Computed values

Task: estimate the r²SCAN+SOC result for V$_3$MnRu$_2$ (P4/mmm).
Answer: manganese orbital moment m$_{orb}$ for S ∥ c 0.013 μB, ruthenium orbital moment m$_{orb}$ for S ∥ c 0.022 μB, orbital magnetic moment of manganese with spins along the a axis 0.014 μB and orbital magnetic moment of ruthenium with spins along the a axis 0.022 μB

Q: What does r²SCAN+SOC give for Hg$_2$MnTe$_3$ (P3m1)?
A: The orbital moment per Mn atom for M ∥ [−0.17 −0.34 1] is 0.026 μB and the orbital moment per Mn atom for M ∥ [0.50 1 0.04] is 0.020 μB.

Task: estimate the r²SCAN+SOC result for HfFe$_2$Si$_2$ (Pbcm).
Answer: hafnium orbital moment m$_{orb}$ for S ∥ c 0.001 μB and μ$_{orb}$ of Hf (spins ∥ b) 0.002 μB

Task: estimate the r²SCAN+SOC result for CrSnSe$_3$ (P2$_1$/m).
Answer: orbital moment per Cr atom for M ∥ [1 0 −0.29] 0.001 μB, orbital moment per Sn atom for M ∥ [1 0 −0.29] -0.003 μB and μ$_{orb}$ of Cr (spins ∥ b) -0.009 μB